With GGA-PBEsol, we obtain for HoCsSe2 [R-3m] (remark: doubtful: the cells may be in different spin or electronic states, so their differences needn't come from the stated change) a calculated band gap of 0.2 eV.
With PET-MAD-S 1.6 (machine-learned potential), we obtain for ScSnTe [P4/nmm] a shear modulus (Hill average) of 38.53 GPa, a Young's modulus (Hill average) of 95.90 GPa, an elastic constant C11 of 117.2 GPa, an elastic constant C12 of 46.10 GPa, an elastic constant C13 of 32.99 GPa and an elastic constant C33 of 106.4 GPa.
Calculations on a (001)-oriented Ti5TaRu6 surface [No. 71] (film thickness 13.0 Å) with HISS (remark: doubtful: it includes the strain energy of another functional's geometry) yield a surface energy of 3.1 J/m².
With HSE, we obtain for a copper-on-nickel substitution in ScPd2Ni [No. 123] (25% Cu-doped) a density of states within about 0.4 eV of the Fermi level of 0.144 states/eV per atom, a spin polarisation near the Fermi level of -27.15 %, a net spin moment of the cell of 1.964 μB and a largest spin moment on one atom of 0.984 μB.
With HSE, we obtain for a chromium-on-zinc substitution in wurtzite zinc(II) sulfide [No. 186] (1-in-18 replacement) (remark: doubtful: it includes the strain energy of another functional's geometry) a substitution energy of 1.0 eV.
Calculations on a neutral Fe vacancy in HfFe4Pd [F-43m] (24-atom cell) with v2-sregTM yield a density of states within about 0.4 eV of the Fermi level of 0.868 states/eV per atom, a spin polarisation near the Fermi level of -40.30 %, a net spin moment of the cell of 34.58 μB and a largest spin moment on one atom of 2.501 μB.
With MACE-MPA-0 (machine-learned potential), we obtain for Rb3TlLa2In2O8 [No. 12] a volume of 18 Å³ per atom.
Calculations on the (010) surface of Ga2V2O7 [C2/m] (12.8 Å film) with HISS (remark: doubtful) yield an ionization energy of 7.3 eV.
With r²SCAN, we obtain for a (001)-oriented surface of RuH (ruthenium monohydride) [No. 225] (film thickness 11.9 Å) a density of states within about 0.2 eV of the Fermi level of 0.615 states/eV per atom.
With LDA, we obtain for a neutral scandium vacancy (site 2 of 2) in Sc2S [No. 186] (24 atoms/cell) a density of states within about 0.4 eV of the Fermi level of 0.969 states/eV per atom.
With HSE, we obtain for ScGe (scandium monogermanide) [No. 62] (remark: doubtful: it includes the strain energy of another functional's geometry) a formation energy of -0.9 eV per atom.
With GGA-PBEsol, we obtain for Ni substituting for Pd (10-fold site) in CaPd12 [P6/mmm] (1 in 36) (remark: doubtful) a net spin moment of the cell of 1.422 μB.
With PET-OMAD-S (machine-learned potential), we obtain for CaYRhGa [No. 38] (remark: without LO-TO splitting) a highest zone-center phonon of 215 cm⁻¹.
Calculations on a (001)-oriented K2TlVSe4 surface [No. 121] (film thickness 7.6 Å) with GGA-PBEsol yield a calculated band gap of 1.4 eV.
With BLYP, we obtain for neutral gold on the cesium site in CsAgAu2Se2 [No. 12] (36-atom host supercell, chemical potentials taken from the elemental phases) (remark: doubtful: it includes the strain energy of another functional's geometry) a formation energy of 2.9 eV.
Calculations on a (11-20)-oriented HgInPSe surface [No. 160] (film thickness 12.6 Å) with GGA-PBEsol yield a calculated smallest direct gap of 0.674 eV.